Simulation summary

At the r²SCAN+D3(BJ) level, rhombohedral GeTiTe₃ (R3̄, no. 148) (remark: doubtful) shows a mean atomic volume of 28.3 Å³ per atom.
According to hybrid DFT (HSE06), the (0 1 0) facet of orthorhombic RbBeCl₃ (Cmc2₁, no. 36) (6.9 Å film) has a specific surface energy of 0.10 J m⁻².
At the DFT (r2SCAN) level, Cu substituting for Pd in Ca5Pd2Ge (Fmmm) (1 in 8) shows a density of states N(E) averaged over approximately EF ± 0.4 eV of 0.512 states/eV per atom.
At the vdW-DF3-opt1 level, the (110) surface of HgZnO2 (I-42d) (8.8 Å film) (remark: doubtful: it includes the strain energy of another functional's geometry) shows a specific surface energy of 0.67 J m⁻².
At the hybrid DFT (HSE06) level, trigonal NaSrRhF₆ (P312, no. 149) shows a lattice constant a of 5.538 Å and a lattice parameter c of 5.160 Å.
At the DFT (r2SCAN) level, orthorhombic ordered InTe₀.₅S₀.₅ (Pmn2₁, no. 31) (remark: doubtful: it relaxed to a cell whose proportions differ from the given one's by over 8%) shows a conduction-band effective mass of 0.43 m₀.
At the DFT (r2SCAN) level, the (001) surface of Ta6Cr5Mn (Immm) (19.4 Å film) shows a specific surface energy of 3.10 J m⁻².
At the PET-OMAD-S (machine-learned potential) level, trigonal Ba₂PdSn₆ (P3̄m1, no. 164) shows an E_f of -0.58 eV per atom.
At the DFT-PBEsol level, a P atom occupying a Te lattice site (P_Te) in monoclinic Cu₂AlTeSe₂ (Cm, no. 8) (1 in 6) shows a density of states N(E) averaged over approximately EF ± 0.4 eV of 0.535 states/eV per atom.
At the MS-PBEl level, the (0 1 0) facet of monoclinic Sr₂ZnNAs (P2₁/m, no. 11) (6.0 Å film) shows an electron affinity (EA) of 2.52 eV.
At the HSE06@PBE level, the (1 0 0) facet of argutite (GeO₂) (6.6 Å film) shows an ionisation energy of 9.82 eV.
According to DFT-PBEsol, the (001) surface of Ni3Ge4 (C2/m) (14.0 Å film) has a work function of 4.53 eV.